Relaxed structures from a DFT study of an O vacancy near the interface of SiO2 on GaN(1-100)

They can include metastable forms and reference structures, such as a clean host or a free molecule. Learned potentials proposed many of the starting structures, and made any amorphous part.

A periodic cell (Ga80H4N80O69Si35), relaxed in r2SCAN:
268
Lattice="12.7344 0 0 0 10.3688 0 -0.7418 0.9081 25.2844" pbc="T T T"
N 10.898 4.709 0.417
Ga 10.909 2.735 0.596
N 4.575 4.842 0.628
Ga 1.395 8.045 0.608
N 10.856 9.895 0.644
N 1.466 10.036 0.603
Ga 1.407 2.798 0.691
N 7.716 4.617 0.704
N 1.399 4.75 0.672
Ga 10.936 7.941 0.655
Ga 7.742 8.02 0.698
Ga 4.596 2.885 0.806
Ga 4.552 8.062 0.807
N 4.624 10.016 0.831
Ga 7.735 2.703 0.948
N 7.701 9.989 0.907
Ga 12.523 0.24 1.499
Ga 9.342 5.367 1.55
Ga 12.486 5.426 1.475
N 12.514 2.19 1.576
Ga 2.971 5.481 1.598
N 9.346 7.315 1.629
N 12.552 7.379 1.591
Ga 9.351 0.214 1.725
Ga 2.988 0.283 1.697
N 2.985 2.234 1.687
N 9.409 2.159 1.726
Ga 6.171 5.428 1.657
N 2.922 7.423 1.676
N 6.162 7.372 1.688
Ga 6.15 0.269 1.842
N 6.115 2.208 1.836
Ga 12.514 2.823 3.418
N 2.974 4.809 3.437
N 9.352 4.774 3.42
N 12.509 4.785 3.351
Ga 12.535 8.006 3.429
N 12.532 9.97 3.377
Ga 9.376 2.822 3.523
Ga 2.97 2.854 3.507
N 6.154 4.801 3.497
Ga 2.943 8.023 3.507
Ga 6.16 7.998 3.528
Ga 9.354 7.97 3.47
N 9.356 9.928 3.526
N 2.969 9.98 3.504
Ga 6.151 2.852 3.611
N 6.151 9.948 3.615
Ga 1.355 5.426 4.345
Ga 10.95 5.418 4.349
Ga 1.355 0.247 4.377
Ga 10.967 0.221 4.383
N 1.359 2.203 4.382
N 7.779 2.185 4.448
N 10.965 2.178 4.412
Ga 4.548 5.441 4.407
Ga 7.771 5.421 4.393
N 1.358 7.378 4.419
N 4.542 7.386 4.429
N 7.766 7.365 4.423
N 10.961 7.367 4.393
Ga 4.542 0.245 4.463
Ga 7.775 0.226 4.454
N 4.54 2.199 4.461
Ga 1.365 2.831 6.222
Ga 10.944 2.826 6.238
N 1.368 4.786 6.195
N 4.559 4.791 6.243
N 7.764 4.782 6.232
N 10.941 4.782 6.2
Ga 10.96 8.002 6.239
N 1.371 9.967 6.219
N 10.955 9.957 6.226
Ga 4.554 2.838 6.278
Ga 7.77 2.829 6.271
Ga 1.374 8.01 6.258
Ga 4.547 8.011 6.274
Ga 7.761 8.005 6.262
N 4.547 9.962 6.28
N 7.765 9.956 6.276
N 2.952 2.186 7.149
N 6.167 2.19 7.164
N 9.359 2.187 7.185
N 12.521 2.183 7.157
Ga 2.952 5.424 7.152
Ga 6.165 5.423 7.156
Ga 9.36 5.415 7.154
Ga 12.523 5.42 7.153
N -0.196 7.372 7.21
N 2.954 7.377 7.212
N 6.151 7.373 7.171
N 9.368 7.367 7.16
Ga -0.204 10.597 7.161
Ga 2.949 10.601 7.169
Ga 6.158 10.602 7.158
Ga 9.368 10.6 7.158
Ga -0.223 2.836 8.979
Ga 2.96 2.829 8.971
Ga 6.17 2.846 8.989
Ga 9.344 2.83 9.022
N -0.215 4.788 8.991
N 2.955 4.78 8.981
N 6.17 4.793 8.991
N 9.356 4.778 8.996
Ga 6.141 7.998 9.014
Ga 9.373 8.008 8.992
N -0.205 9.947 8.996
N 2.959 9.954 9.005
N 6.158 9.951 8.979
N 9.358 9.965 8.991
Ga -0.172 7.994 9.071
Ga 2.957 8.002 9.076
N 1.365 2.155 9.854
N 4.573 2.17 9.856
N 10.936 2.191 9.943
Ga 4.546 5.419 9.919
Ga 7.769 5.4 9.935
N 7.767 7.354 9.867
Ga 1.369 10.57 9.925
Ga 4.574 10.59 9.879
Ga 7.745 10.621 9.872
Ga 10.948 10.601 9.91
N 7.741 2.207 9.958
Ga 1.386 5.431 9.955
Ga 10.935 5.402 9.951
N 4.553 7.376 9.995
N 10.953 7.357 9.957
N 1.403 7.382 10.101
Ga 1.347 2.874 11.621
Ga 4.58 2.861 11.646
N 1.329 4.779 11.734
N 4.582 4.766 11.696
Ga 7.77 8.027 11.652
N 4.597 9.938 11.712
N 10.95 9.942 11.728
N 7.732 9.977 11.671
Ga 7.717 2.847 11.815
Ga 10.935 2.85 11.772
N 7.797 4.781 11.799
N 10.894 4.791 11.806
Ga 10.959 7.99 11.778
N 1.361 9.895 11.776
Ga 4.564 7.976 11.869
Ga 1.439 7.943 12.057
N 2.95 2.135 12.424
Ga 2.988 10.508 12.501
N -0.17 2.131 12.624
N 9.336 2.145 12.645
Ga 6.138 5.384 12.632
N 6.252 7.338 12.63
Ga 9.33 10.582 12.591
Ga -0.212 5.359 12.735
N 9.319 7.425 12.661
Ga -0.225 10.535 12.706
Ga 6.175 10.558 12.677
N 6.088 2.15 12.752
Ga 9.342 5.443 12.815
N -0.251 7.312 12.92
Ga 2.961 5.05 13.14
N 3.091 7.65 13.146
H 9.371 2.419 13.629
Si 2.904 2.102 14.132
Si 0.003 2.781 14.234
O 6.068 4.46 14.204
O 6.099 9.564 14.201
O 9.159 9.787 14.194
H 2.992 10.848 14.242
Si 5.778 2.905 14.331
O -0.193 4.358 14.268
Si 6.364 7.984 14.272
Si 9.213 8.19 14.265
O -0.196 9.611 14.286
Si 12.15 8.07 14.521
O 9.511 5.046 14.593
O 1.487 2.353 14.799
O 4.242 2.565 14.83
Si 3.596 7.575 14.85
O 7.824 7.616 14.906
O 5.176 7.156 14.979
O 10.602 7.775 14.954
O 11.637 1.937 15.059
O 6.594 2.166 15.478
O 3.629 9.018 15.667
O 2.833 6.498 15.81
O 0.156 7.384 15.772
Si 9.387 4.726 16.163
O 7.926 4.132 16.475
Si 11.377 2.303 16.611
O 10.42 3.572 16.635
Si 7.277 2.719 16.83
O 8.255 1.488 17.118
O 0.066 2.69 17.257
O 9.608 5.898 17.253
Si 3.879 9.216 17.278
O 10.78 1.044 17.422
Si 2.784 6.45 17.446
Si 0.093 7.61 17.387
O 0.396 9.193 17.574
O 2.781 10.347 17.677
O 1.25 6.616 17.939
O 3.63 7.747 17.932
O 5.275 9.678 17.988
O 6.351 3.004 18.103
O 3.414 5.125 18.124
Si 9.354 1.088 18.192
O 11.478 7.317 18.206
Si 1.425 10.009 18.502
Si 10.115 6.558 18.633
Si 0.438 2.516 18.82
O 9.019 10.034 18.794
O 0.803 0.978 19.116
O 1.649 3.483 19.12
O 8.93 7.523 19.151
O 9.394 2.249 19.324
O 4.163 2.838 19.345
Si 3.112 4.055 19.316
Si 5.745 2.589 19.53
Si 5.621 9.878 19.59
O 11.932 2.964 19.732
O 1.827 8.999 19.672
O 6.048 1.045 19.84
Si 8.541 8.917 19.842
O 10.438 5.616 19.936
O 6.924 9 20.036
Si 10.588 2.406 20.415
O 4.297 9.598 20.505
O 6.371 3.436 20.766
O 3.155 4.701 20.787
Si 2.913 8.793 20.83
O 10.898 0.921 20.94
O 3.329 7.256 20.901
O 8.169 5.34 21.163
O 5.496 5.857 21.229
O 9.412 9.12 21.212
Si 9.77 5.09 21.327
O 10.091 3.505 21.482
Si 3.895 5.91 21.52
Si 6.693 4.807 21.554
O 12.055 8.996 21.771
Si 10.711 9.925 21.785
O 2.06 9.162 22.141
O 10.355 5.772 22.71
Si 0.579 9.299 22.79
O 3.488 5.809 23.097
O 0.315 10.886 23.115
O 6.698 4.688 23.175
O 10.531 10.44 23.3
O 2.633 0.895 23.848
O 8.214 11.05 23.826
O 8.274 6.612 23.946
O 5.431 11.079 23.891
Si 9.881 6.474 24.104
O 5.633 6.831 24.136
O 0.548 8.436 24.153
Si 9.749 1.044 24.285
Si 1.099 1.295 24.264
Si 6.902 5.863 24.259
O 10.094 2.609 24.364
O 0.792 2.859 24.369
Si 4.04 6.632 24.366
O 10.442 7.936 24.368
Si 6.864 1.177 24.549
Si 4.034 1.308 24.505
O 4.078 2.904 24.546
O 3.475 8.112 24.519
H 7.052 8.734 24.475
O 6.957 2.75 24.667
H 0.689 5.996 24.989

A periodic cell (Ga80H4N80O69Si35, charge +1, net moment 1 μB), relaxed in r2SCAN:
268
Lattice="12.7344 0 0 0 10.3688 0 -0.7418 0.9081 25.2844" pbc="T T T"
N 10.896 4.703 0.416
Ga 10.907 2.731 0.591
N 4.578 4.835 0.636
Ga 10.937 7.937 0.643
Ga 1.394 8.047 0.599
N 10.852 9.891 0.646
N 1.462 10.037 0.599
Ga 1.407 2.798 0.686
N 7.717 4.618 0.705
N 1.399 4.75 0.67
Ga 7.739 8.015 0.695
Ga 4.595 2.879 0.803
Ga 4.55 8.053 0.79
N 4.621 10.009 0.828
Ga 7.732 2.702 0.944
N 7.698 9.98 0.908
Ga 12.521 0.241 1.493
Ga 9.343 5.367 1.545
Ga 12.485 5.428 1.466
N 12.513 2.191 1.575
Ga 2.971 5.483 1.593
N 9.347 7.314 1.625
N 12.552 7.38 1.587
Ga 9.347 0.213 1.722
Ga 2.986 0.282 1.69
N 2.983 2.233 1.687
N 9.406 2.158 1.726
Ga 6.171 5.427 1.655
N 2.921 7.424 1.671
N 6.157 7.369 1.685
Ga 6.147 0.266 1.836
N 6.113 2.206 1.837
Ga 12.512 2.829 3.411
N 2.973 4.815 3.439
N 9.35 4.78 3.424
N 12.509 4.792 3.352
Ga 12.534 8.014 3.42
N 12.529 9.977 3.378
Ga 9.374 2.828 3.517
Ga 2.969 2.859 3.501
N 6.153 4.806 3.501
Ga 2.943 8.03 3.497
Ga 6.157 8.005 3.519
Ga 9.353 7.977 3.461
N 9.353 9.934 3.53
N 2.967 9.987 3.504
Ga 6.15 2.857 3.607
N 6.148 9.953 3.616
Ga 1.354 5.437 4.338
Ga 10.95 5.428 4.342
Ga 10.965 0.231 4.379
Ga 1.353 0.257 4.369
N 1.358 2.213 4.384
N 10.963 2.188 4.413
Ga 4.547 5.45 4.401
Ga 7.769 5.43 4.388
N 1.357 7.388 4.418
N 4.54 7.395 4.431
N 7.763 7.374 4.422
N 10.96 7.377 4.391
Ga 7.771 0.235 4.452
Ga 4.54 0.254 4.457
N 4.537 2.209 4.464
N 7.777 2.194 4.451
Ga 1.364 2.847 6.215
Ga 10.941 2.842 6.231
N 1.368 4.803 6.202
N 7.759 4.798 6.238
N 10.943 4.798 6.204
Ga 1.372 8.03 6.247
Ga 10.956 8.022 6.228
N 1.37 9.985 6.222
N 10.953 9.975 6.231
Ga 7.768 2.844 6.266
Ga 4.554 2.853 6.272
N 4.558 4.807 6.25
Ga 4.546 8.03 6.265
Ga 7.758 8.023 6.252
N 4.545 9.979 6.283
N 7.758 9.974 6.284
Ga 2.953 5.446 7.142
Ga 9.358 5.439 7.14
Ga 12.523 5.442 7.145
N 2.951 2.209 7.155
N 6.164 2.21 7.171
N 9.357 2.207 7.187
N 12.52 2.205 7.158
Ga 6.162 5.443 7.152
N -0.198 7.393 7.209
N 2.953 7.397 7.213
N 6.148 7.392 7.176
N 9.366 7.39 7.157
Ga -0.205 10.619 7.158
Ga 2.948 10.622 7.164
Ga 6.151 10.621 7.164
Ga 9.363 10.621 7.156
Ga -0.23 2.855 8.969
Ga 2.963 2.851 8.965
Ga 6.173 2.86 8.987
Ga 9.341 2.856 9.015
N -0.211 4.813 9.007
N 2.958 4.81 8.997
N 6.164 4.815 9.01
N 9.355 4.805 8.986
Ga 6.146 8.036 9.006
Ga 9.368 8.043 8.978
N -0.201 9.984 9.005
N 2.958 9.986 9.006
N 6.143 9.985 8.999
N 9.352 9.997 9.001
Ga -0.185 8.037 9.05
Ga 2.958 8.041 9.057
N 1.366 2.191 9.854
N 4.572 2.201 9.872
N 10.934 2.225 9.943
Ga 7.779 5.438 9.919
Ga 10.923 5.443 9.933
Ga 1.376 5.48 9.914
Ga 4.558 5.464 9.889
N 7.767 7.39 9.869
Ga 1.382 10.594 9.944
Ga 4.551 10.607 9.917
Ga 10.945 10.635 9.911
Ga 7.737 10.65 9.882
N 7.74 2.237 9.964
N 4.55 7.409 9.997
N 10.949 7.396 9.95
N 1.4 7.419 10.091
Ga 1.339 2.886 11.603
Ga 4.592 2.864 11.649
Ga 7.78 8.078 11.648
N 4.573 4.817 11.733
N 7.715 10.024 11.694
N 10.95 9.996 11.738
Ga 7.72 2.874 11.815
Ga 10.928 2.883 11.764
N 1.354 4.845 11.761
N 7.803 4.812 11.774
N 10.895 4.828 11.784
Ga 4.58 8.044 11.85
Ga 10.944 8.047 11.762
N 1.398 9.967 11.796
N 4.527 9.989 11.76
Ga 1.397 8.034 12.004
N 2.949 2.276 12.487
N -0.163 2.196 12.627
Ga 6.196 5.445 12.634
N 6.256 7.387 12.62
Ga 9.325 10.623 12.606
N 9.337 2.188 12.655
Ga -0.26 5.435 12.725
Ga 2.977 5.378 12.684
N 9.322 7.459 12.661
Ga -0.211 10.58 12.72
Ga 6.138 10.582 12.705
N 6.08 2.193 12.773
Ga 9.343 5.474 12.813
Ga 2.966 10.629 12.752
N -0.255 7.37 12.887
N 3.095 7.325 13.115
H 9.372 2.477 13.635
Si 2.868 3.003 14.03
Si -0.018 2.877 14.232
O 6.202 4.515 14.192
O 6.07 9.571 14.226
O 9.166 9.815 14.204
Si 5.807 2.985 14.346
O -0.275 4.447 14.251
Si 6.377 8.001 14.277
Si 9.226 8.218 14.271
O -0.199 9.64 14.29
H 2.943 10.474 14.268
Si 12.159 8.098 14.509
O 9.495 5.042 14.577
O 1.52 2.646 14.789
O 4.224 2.886 14.819
Si 3.629 7.411 14.877
O 7.836 7.638 14.902
O 5.223 7.092 14.957
O 10.617 7.792 14.953
O 11.701 1.943 15.052
O 6.475 2.147 15.519
O 0.201 7.34 15.695
O 3.566 8.83 15.676
O 2.916 6.232 15.751
Si 9.373 4.679 16.143
O 7.929 4.034 16.416
Si 11.378 2.262 16.609
O 10.444 3.55 16.594
Si 7.234 2.67 16.853
O 8.181 1.414 17.13
O 10.722 0.989 17.344
O 0.055 2.603 17.298
O 9.532 5.835 17.255
Si 0.106 7.48 17.327
Si 3.854 9.061 17.288
Si 2.796 6.259 17.41
O 0.396 9.051 17.571
O 2.768 10.199 17.681
O 1.249 6.444 17.83
O 3.622 7.566 17.893
O 5.26 9.524 17.968
O 6.352 3.022 18.142
O 3.409 4.944 18.103
O 11.49 7.164 18.122
Si 9.328 1.048 18.175
Si 1.412 9.865 18.512
Si 10.106 6.488 18.614
O 9.014 10.014 18.83
Si 0.439 2.38 18.854
O 0.754 0.821 19.114
O 1.705 3.272 19.145
O 8.966 7.501 19.13
O 9.422 2.245 19.265
Si 3.113 3.95 19.366
O 4.222 2.8 19.506
Si 5.805 2.528 19.577
Si 5.626 9.8 19.56
O 6.099 0.962 19.748
O 1.843 8.844 19.664
O 11.963 2.876 19.776
O 10.433 5.564 19.925
Si 8.543 8.869 19.851
O 6.92 8.918 20.025
Si 10.574 2.366 20.409
O 4.286 9.594 20.47
O 6.49 3.299 20.83
O 3.034 4.725 20.77
Si 2.93 8.759 20.846
O 10.825 0.874 20.936
O 3.429 7.257 20.995
O 8.163 5.317 21.155
O 5.462 5.677 21.205
O 9.396 9.055 21.235
Si 9.762 5.056 21.323
O 10.071 3.468 21.47
Si 3.88 5.841 21.542
Si 6.719 4.719 21.572
O 12.049 8.986 21.77
Si 10.685 9.885 21.797
O 2.052 9.184 22.12
O 10.345 5.743 22.706
Si 0.574 9.305 22.781
O 3.486 5.736 23.122
O 0.306 10.891 23.107
O 6.735 4.666 23.194
O 10.524 10.415 23.31
O 2.627 0.89 23.846
O 8.211 11.042 23.826
O 5.427 11.069 23.889
O 8.277 6.621 23.95
Si 9.883 6.462 24.097
O 5.628 6.808 24.113
O 0.557 8.442 24.144
Si 9.745 1.035 24.284
Si 1.093 1.296 24.257
Si 6.909 5.861 24.258
O 10.094 2.6 24.362
O 0.791 2.86 24.366
Si 4.038 6.604 24.363
O 10.459 7.92 24.364
Si 6.86 1.165 24.548
Si 4.03 1.302 24.501
O 4.078 2.897 24.545
O 3.469 8.084 24.51
H 7.034 8.723 24.472
O 6.95 2.737 24.673
H 0.691 5.994 24.987

A periodic cell (Ga80H4N80O69Si35, charge +2), relaxed in r2SCAN:
268
Lattice="12.7344 0 0 0 10.3688 0 -0.7418 0.9081 25.2844" pbc="T T T"
N 10.902 4.702 0.412
Ga 10.921 2.729 0.578
N 4.585 4.833 0.643
Ga 10.951 7.934 0.623
Ga 1.406 8.047 0.594
N 10.871 9.889 0.623
N 1.479 10.037 0.602
Ga 1.423 2.798 0.685
N 7.721 4.627 0.714
N 1.413 4.751 0.67
Ga 7.752 8.019 0.692
Ga 4.609 2.879 0.801
Ga 4.559 8.053 0.785
N 4.634 10.009 0.827
Ga 7.746 2.707 0.935
N 7.713 9.983 0.907
Ga 12.535 0.24 1.479
Ga 9.355 5.37 1.538
Ga 12.495 5.429 1.452
N 12.526 2.191 1.572
Ga 2.983 5.485 1.591
N 9.364 7.317 1.623
N 12.562 7.379 1.585
Ga 9.368 0.213 1.706
Ga 3.002 0.282 1.687
N 2.999 2.233 1.692
N 9.422 2.159 1.72
Ga 6.18 5.432 1.654
N 2.931 7.425 1.678
N 6.168 7.374 1.686
Ga 6.163 0.268 1.831
N 6.13 2.207 1.837
Ga 12.535 2.829 3.404
N 3.001 4.818 3.445
N 9.379 4.782 3.422
N 12.536 4.793 3.35
Ga 12.557 8.016 3.412
N 12.555 9.979 3.377
Ga 9.399 2.829 3.507
Ga 2.995 2.861 3.499
N 6.183 4.81 3.506
Ga 2.967 8.035 3.497
Ga 6.184 8.011 3.515
Ga 9.38 7.982 3.452
N 9.382 9.938 3.523
N 2.994 9.99 3.509
Ga 6.179 2.86 3.602
N 6.177 9.958 3.618
Ga 1.381 5.441 4.324
Ga 10.976 5.432 4.328
Ga 7.802 0.24 4.445
Ga 10.991 0.233 4.371
Ga 1.38 0.26 4.362
N 1.383 2.216 4.387
N 10.988 2.19 4.415
Ga 7.804 5.436 4.382
Ga 4.581 5.456 4.389
N 1.382 7.391 4.426
N 4.566 7.4 4.438
N 7.793 7.38 4.424
N 10.987 7.38 4.396
Ga 4.57 0.259 4.454
N 4.566 2.213 4.468
N 7.806 2.2 4.455
Ga 1.4 2.847 6.209
Ga 10.969 2.84 6.226
N 1.411 4.808 6.209
N 4.612 4.811 6.25
N 7.813 4.807 6.242
N 10.98 4.799 6.203
Ga 1.41 8.039 6.246
Ga 7.802 8.034 6.248
Ga 10.989 8.031 6.224
N 1.408 9.991 6.228
N 10.989 9.982 6.237
Ga 4.599 2.855 6.269
Ga 7.809 2.852 6.264
Ga 4.593 8.042 6.263
N 4.586 9.989 6.291
N 7.801 9.983 6.287
Ga -0.185 5.45 7.105
Ga 9.409 5.448 7.148
Ga 3.015 5.458 7.096
Ga 6.221 5.458 7.14
Ga 2.989 0.26 7.16
Ga 6.197 0.265 7.164
Ga 9.401 0.261 7.164
N -0.181 2.209 7.159
N 2.989 2.217 7.16
N 6.206 2.223 7.179
N 9.393 2.217 7.204
N -0.155 7.395 7.225
N 2.993 7.403 7.23
N 6.192 7.406 7.182
N 9.408 7.399 7.171
Ga -0.168 10.621 7.153
Ga -0.205 2.84 8.963
Ga 3.02 2.844 8.964
Ga 6.229 2.878 8.991
Ga 9.382 2.866 9.032
N -0.159 4.805 9.018
N 3.04 4.812 9.003
N 6.243 4.835 8.997
N 9.443 4.818 9.005
Ga 6.216 8.063 9.003
Ga 9.419 8.057 8.988
N -0.153 9.989 9.015
N 3.007 10.002 9.019
N 6.197 10.008 9.007
N 9.398 10.01 9.017
Ga -0.16 8.052 9.057
Ga 3.038 8.067 9.065
Ga 1.441 5.558 9.638
N 1.401 2.215 9.847
N 4.621 2.23 9.876
Ga 4.662 5.496 9.87
Ga 7.859 5.46 9.91
N 7.823 7.415 9.887
Ga 4.612 10.636 9.925
Ga 10.988 10.634 9.933
Ga 7.784 10.677 9.904
N 10.976 2.23 9.963
N 7.778 2.262 9.997
Ga 10.995 5.453 9.988
N 4.615 7.437 10.01
N 11.004 7.399 9.974
Ga 1.429 10.584 9.954
N 1.464 7.384 10.133
Ga 1.366 2.756 11.624
Ga 4.607 2.862 11.666
N 4.699 4.848 11.7
Ga 7.854 8.125 11.664
N 7.759 10.073 11.726
Ga 10.97 2.889 11.788
N 7.918 4.837 11.752
N 11.068 4.835 11.843
Ga 11.012 8.022 11.796
Ga 4.691 8.132 11.848
N 1.443 9.951 11.798
N 4.602 10.043 11.768
N 10.999 9.976 11.756
Ga 7.747 2.906 11.86
Ga 1.446 8.042 12.061
N 2.986 2.178 12.472
Ga 6.338 5.513 12.598
Ga 3.245 5.598 12.613
N 6.329 7.441 12.634
Ga 9.382 10.641 12.63
N -0.152 2.158 12.651
N 9.373 2.209 12.679
N 1.722 4.502 12.708
N 9.384 7.468 12.68
Ga -0.171 10.55 12.737
Ga 9.436 5.482 12.833
Ga 3.026 10.616 12.787
Ga 6.183 10.658 12.759
N 6.068 2.282 12.858
N -0.167 7.304 12.94
Ga -0.144 5.354 13.011
N 3.195 7.428 13.133
H 9.422 2.495 13.661
Si 2.603 3.211 13.79
O 6.389 4.641 14.173
O 9.236 9.827 14.222
Si -0.076 2.766 14.309
Si 5.655 3.248 14.344
Si 6.435 8.043 14.305
Si 9.284 8.23 14.294
O -0.097 9.597 14.292
O 6.119 9.612 14.254
H 2.974 10.364 14.282
O 4.016 3.688 14.383
O 12.211 4.293 14.427
Si 12.224 8.075 14.549
O 9.421 5.079 14.592
O 1.499 2.622 14.781
Si 3.69 7.462 14.936
O 7.889 7.674 14.927
O 11.664 1.743 15.038
O 5.277 7.131 14.976
O 10.674 7.79 14.968
O 5.923 2.432 15.691
O 0.24 7.296 15.729
O 3.61 8.872 15.723
O 2.945 6.275 15.763
Si 9.273 4.621 16.131
O 10.264 3.385 16.449
O 7.79 4.047 16.383
Si 11.216 2.116 16.56
Si 6.991 2.767 16.898
O 7.912 1.459 17.069
O 10.469 0.869 17.238
O -0.134 2.494 17.283
O 9.52 5.714 17.285
Si 3.835 9.082 17.346
Si 2.802 6.262 17.435
Si 0.096 7.448 17.365
O 0.352 9.029 17.595
O 2.721 10.196 17.713
O 1.254 6.428 17.862
O 3.611 7.575 17.925
O 5.235 9.544 18.016
Si 9.094 1.055 18.091
O 3.409 4.936 18.115
O 11.462 7.104 18.107
O 6.3 3.132 18.292
Si 1.361 9.859 18.537
Si 10.06 6.462 18.608
Si 0.347 2.367 18.825
O 8.758 10.058 18.808
O 1.619 3.291 19.018
O 8.93 7.526 19.044
O 0.7 0.822 19.125
O 9.339 2.258 19.158
Si 3.032 3.931 19.357
O 4.121 2.762 19.551
Si 5.584 9.79 19.616
Si 5.713 2.523 19.668
O 1.792 8.838 19.685
O 6.045 0.959 19.79
O 11.884 2.878 19.76
Si 8.463 8.854 19.826
O 10.359 5.579 19.947
O 6.848 8.867 20.084
Si 10.471 2.353 20.333
O 4.234 9.579 20.505
O 10.722 0.857 20.849
O 2.93 4.708 20.764
Si 2.878 8.743 20.868
O 6.38 3.252 20.952
O 3.356 7.234 21.007
O 8.079 5.298 21.159
O 5.38 5.642 21.206
O 9.371 9.024 21.176
Si 9.679 5.03 21.322
O 9.959 3.432 21.415
Si 3.8 5.811 21.542
Si 6.641 4.705 21.609
O 12.023 9.009 21.742
Si 10.642 9.883 21.742
O 2.012 9.18 22.142
O 10.289 5.693 22.706
Si 0.528 9.313 22.781
O 3.454 5.72 23.136
O 0.286 10.901 23.121
O 6.681 4.686 23.228
O 10.502 10.425 23.254
O 2.633 0.886 23.842
O 8.214 11.041 23.82
O 5.434 11.068 23.889
O 8.262 6.634 23.96
Si 9.868 6.452 24.088
O 5.609 6.834 24.13
O 0.507 8.447 24.145
Si 9.752 1.038 24.257
Si 1.102 1.296 24.254
O 10.106 2.601 24.35
Si 6.891 5.886 24.271
O 10.456 7.908 24.347
O 0.809 2.862 24.369
Si 4.02 6.601 24.362
Si 6.867 1.168 24.543
Si 4.036 1.3 24.495
O 4.085 2.895 24.545
O 3.435 8.075 24.52
H 7.047 8.727 24.47
O 6.965 2.739 24.668
H 0.708 5.992 24.986
